Calculated properties

Rb$_{2}$AgNbS$_{4}$ (space group Fddd), nitrogen dopant on a sulfur site, Δμ at the growth limit of lowest defect ΔH$_{f}$ / r2SCAN+rVV10 with HSE06 band edges (remark: further charges may be stable) / formation energy for E$_{F}$ in the middle of the band gap 3.08 eV
rock-salt CdS (space group Fm-3m), N on S's site / r2SCAN with HSE06 band edges / unpaired-spin count for q = +2 1 / unpaired-spin count for q = -1 0.00
Ba$_{3}$Fe$_{2}$Ge$_{4}$O$_{14}$ (1 0 0) (space group C2), a half-occupied layer of BaFe$_{2}$ termination above 2 O / r2SCAN+U / calculated E$_{g}$,surf 1.31 eV
Sr3CaSn4O12 (space group Pm), (010) surface, ending in O over O and 2 Sn, from the bulk band edges / HSE06 / CBM depth below vacuum 3.3 eV
CaLu$_{2}$O$_{4}$ (space group Pnma), oxygen vacancy, crystallographic site 4c, frac. coords. [0.49, 0.25, 0.29] / r2SCAN with HSE06 band edges (remark: further charges may be stable) / zero-phonon transition energy for hole capture by the q = +1 defect 3.03 eV / relaxation energy E$_{rel}$ (hole capture, initial charge +1) 1.11 eV / average phonon energy ⟨ħω⟩ for hole trapping at a defect of charge +1 46 meV / Huang–Rhys factor (lower bound) for hole capture in the +1 charge state 24.2 / classical hole capture barrier from the configuration coordinate diagram (initial charge +1) 0.83 eV / luminescence peak if a centre of charge +1 captures a hole radiatively 1.92 eV
Ba$_{2}$LuO$_{4}$ (0 0 1) (space group I4/mmm), O termination above Ba / r2SCAN / vacuum work function 3.7 eV
wurtzite InP (space group P63mc), (11-20) surface, ending in InP over InP / r2SCAN+rVV10 / specific surface energy 0.8 J/m2 [experiment: InP (F-43m): surface energy 0.86 J/m² ((110) face, fracture surface energy)]
CsK2Sb (space group Fm-3m), Sm on K's site / r2SCAN+rVV10 with HSE06 band edges (remark: further charges may be stable) / photoluminescence linewidth at 300 K for recombination of a valence-band hole with the defect in charge state +1 0.30 eV
Y$_{2}$B$_{3}$C$_{2}$ (1 1 1) (space group Cmmm), B termination above YC / r2SCAN / specific surface energy 1.3 J/m2
TiSnO$_{4}$ (space group Cm), antimony dopant on a tin site, on the 2a site, fractional coordinates 0.68, 0, 0.65 / HSE06 / donor level (1+/0) above E$_{v}$ 3.20 eV / donor level (1+/0) below E$_{c}$ 0.47 eV
SrPdIn$_{2}$ (0 0 1) (space group Cmcm), In termination above SrPd / r2SCAN / directionally averaged tensile surface stress 0.4 N/m
ordered MgSe$_{0.75}$S$_{0.25}$ (space group Pmn2$_{1}$), nitrogen dopant on a selenium site, 4b (0.25, 0.33, 0.12) / HSE06 / acceptor level (0/1−) above E$_{v}$ 0.92 eV / acceptor level (0/1−) below E$_{c}$ 2.94 eV